Calculated properties

1. PbS2Sn (R3m): r2SCAN meta-GGA cell volume per atom 25.9 Å3/atom